DFT results

1. Ag1 Ga1 Se3 Zn1 [Cm, monoclinic]: AMSET without the carriers' screening of phonons (r²SCAN's bands fitted to HSE06's, with spin-orbit coupling) mobility with 10¹⁹ holes per cm³ at 600 K by AMSET 12 cm²/(V s)
2. As3 Sb1 Si2 Zn2 [C2, monoclinic]: AMSET without the carriers' screening of phonons (r²SCAN's bands fitted to HSE06's, with spin-orbit coupling) mobility with 10¹⁹ holes per cm³ at 600 K by AMSET 94 cm²/(V s)